We ran r2SCAN+rVV10 on Ba2Te3 (P-1) and found that its F_vib including zero-point energy at 50 K is 13 meV/atom, its F_vib including zero-point energy at 100 K is 3 meV/atom, its F_vib including zero-point energy at 200 K is -33 meV/atom, its F_vib including zero-point energy at 298 K is -81 meV/atom, its F_vib including zero-point energy at 600 K is -272 meV/atom and its F_vib including zero-point energy at 1000 K is -585 meV/atom.
We ran r²SCAN on MnZrSe3 (C2/m) and found that its F_vib including zero-point energy at 50 K is 23 meV/atom, its F_vib including zero-point energy at 100 K is 18 meV/atom, its F_vib including zero-point energy at 200 K is -7 meV/atom, its F_vib including zero-point energy at 298 K is -43 meV/atom, its F_vib including zero-point energy at 600 K is -197 meV/atom and its F_vib including zero-point energy at 1000 K is -461 meV/atom.